DFT (r2SCAN) predicts that K2AgBr5 (I4mm) has a calculated band gap E_g of 0.4 eV.
hybrid DFT (HSE06) gives the (110) surface of Fe5Ir (P4/mmm) (7.9 Å film) a total magnetic moment per atom of 2.7 μB/atom.
DFT-LDA predicts that Sn substituting for W (site 1 of 2) in Ta3W4N7 (P-6m2) (25% Sn) has a DOS near E_F (about ±0.4 eV) of 0.306 states/eV per atom.
DFT (r2SCAN) predicts that the (010) Cs2Cd2SnTe4 surface (C2/m) (9.3 Å film) has a calculated smallest direct gap of 1.501 eV.
PET-OMat-S (machine-learned potential) predicts that a neutral Ga interstitial in Ga3NP2 (I-4m2) (30-atom cell, from the pure elements) has a defect formation enthalpy ΔH_f of 1.4 eV.
DFT (r2SCAN) gives the (100) Ag2Te2Se surface (C2/m) (6.9 Å film) a surface energy σ of 0.5 J/m2.
hybrid DFT (HSE06) predicts that a Br atom occupying a S lattice site (next to 1 Hf) in Ba2HfOS3 (Immm) (1 in 15) has a calculated largest gap near E_F of 2.688 eV and a calculated energy gap between occupied and unoccupied states of 0.000 eV.
hybrid DFT (HSE06) gives Sc2BiSbS4 (C2) a calculated band gap E_g of 0.0 eV.
SevenNet-0 (machine-learned potential) predicts that the (010) Li3NbO4 surface (Pmn21) (11.2 Å film) has a surface energy σ of 0.4 J/m2.
DFT (PBEsol) predicts that the (110) surface of CaY8 (I4/mmm) (7.5 Å film) has a calculated band gap E_g of 0.0 eV.
rVV10 predicts that an isolated sheet of TiS5 (Cmcm) (3 layers) has an electron work function of 5.4 eV.
SCAN+rVV10 gives Pt2Sn3 (P63/mmc) a DOS near E_F (about ±0.4 eV) of 0.304 states/eV per atom.
optB88-vdW predicts that Zr3Pt3AlGa2 (Amm2) (remark: doubtful: it includes the strain energy of another functional's geometry) has a heat of formation of -1.0 eV atom⁻¹.
DFT (r2SCAN) predicts that a neutral Zr-on-Hf antisite defect in Hf2ZrFe4Ge4 (C2/m) (33-atom cell) (remark: doubtful: the cells may differ in a second way, such as a distortion that only some of them made, so their differences needn't come from the stated change) has a DOS near E_F (about ±0.4 eV) of 0.500 states/eV per atom and a DOS spin polarization near E_F of -33.57 %.
EAM (force field) predicts that Ni3PtAg2Cu2Al8 (Fmm2) has a shear modulus (VRH average) of 35.10 GPa, a Hill-averaged Young's modulus of 93.44 GPa, a maximum phonon frequency at Γ (simulation cell) of 305.8 cm-1, a ΔH_mix relative to Pt2AgCuAl4 (Pmm2) and Ni2AgCuAl4 (Pmm2) of 8.255 meV atom⁻¹, a Poisson's ratio (Hill) of 0.331 and a longitudinal sound velocity v_l (polycrystalline) of 4.636 km s⁻¹.
HSEsol predicts that the (100) surface of CaPb4S5 (Immm) (8.3 Å film) has a calculated smallest direct gap of 2.293 eV.